Calculated properties

With PBE0-D3(BJ) on r2SCAN+rVV10 geometries, we obtain for the reaction Si-N + NH3 → Si-NH2 + H-N of one molecule with one Si-N bond in silicon-rich a-SiN:H ([H] = 13 at.%, cell composition Si52N56H16) (at one 1.75 Å bond picked as typical, with the attacked Si bonded to 4 N, and the leaving N to 3 Si at angles of 118° and 127° to the bond) (remark: not checked against measurements; the glass is a bond-switching model) an energy of the molecule beside the bond before it reacts (relative to the free gas and the empty glass) of -0.62 eV.